{"formula": "an O vacancy in amorphous In-Ga-Zn oxide (In:Ga:Zn = 1:2:1)", "case": "mean over O sites bonded to 2 In + 2 Zn", "xc": "DFT-r2SCAN", "remark": "a learned potential made the glass; not checked against measurements", "energy referenced to the average over O sites, charge +2 [eV]": 0.15}